{"compound": "(11-20)-oriented Hf2InC surface", "space_group": "R3m", "system": "d_slab = 8.2 Å", "method": "SevenNet-0 (machine-learned potential)", "surface energy σ [J/m2]": 1.77}
{"compound": "(0001)-oriented Au6GeBi2 surface", "space_group": "P-3m1", "system": "d_slab = 11.6 Å", "method": "PBEsol", "surface energy σ [J/m2]": 0.76}